DFT results

## Ti3GaAl2, (100) surface slab, ~8 Å slab cut parallel to the {112} planes of the tetragonal parent structure
PBEsol results
E_vac − E_F: 4.00 eV